Simulation summary

formula	space group	system	expt.	method	remark	result
Bi8Pd3Pt(0001) surface	R-3, #148	7.8 Å thick film	-	r²SCAN	doubtful	density of electronic states g(E) within roughly 0.2 eV on either side of the Fermi level 0.412 states/eV per atom
AgPt2Zn2	-	(100)-oriented film, ~7 Å thick, indexed on the ordered crystal's axes, outermost Pt replaced by Rh	-	r²SCAN	-	density of electronic states g(E) within roughly 0.2 eV on either side of the Fermi level 0.777 states/eV per atom
L10 CoNi	-	-	CoNi (Fm-3m): ordered moment = 1.8 μB (for Co, neutron diffraction)	PBEsol	-	density of electronic states g(E) within roughly 0.2 eV on either side of the Fermi level 1.107 states/eV per atom; Fermi velocity averaged over the Fermi surface 3.356 10⁵ m/s; spin polarization ratio near the Fermi energy -73.30 %; highest spin magnetic moment among all atomic sites 1.650 μB
AlTi2W	Fm-3m, #225	-	-	r²SCAN+SOC	-	density of electronic states g(E) within roughly 0.2 eV on either side of the Fermi level 0.580 states/eV per atom; Fermi velocity averaged over the Fermi surface 3.282 10⁵ m/s
As3In6P2Sb(110) surface	P2/m, #10	10.3 Å thick film	-	rMS-RPBEl	-	density of electronic states g(E) within roughly 0.2 eV on either side of the Fermi level 0.243 states/eV per atom
Br6Fr2W	-	(111)-oriented film, ~12 Å thick, indexed on the ordered crystal's axes, outermost Br replaced by Cl	-	BEEF-vdW	-	density of electronic states g(E) within roughly 0.2 eV on either side of the Fermi level 1.601 states/eV per atom
orthorhombic BCr	-	-	-	PBEsol	-	density of electronic states g(E) within roughly 0.2 eV on either side of the Fermi level 0.664 states/eV per atom; Fermi velocity averaged over the Fermi surface 3.432 10⁵ m/s
RhSiTi	-	(100)-oriented film, thickness ≈ 12 Å, Nb substituted for the outermost Ti	-	PBEsol	-	density of electronic states g(E) within roughly 0.2 eV on either side of the Fermi level 0.756 states/eV per atom; spin polarization ratio near the Fermi energy 4.89 %; highest spin magnetic moment among all atomic sites 0.261 μB